{"compound": "Cd2NiO3", "space_group": "P-3m1", "method": "r2SCAN+U", "bulk modulus [GPa]": 166}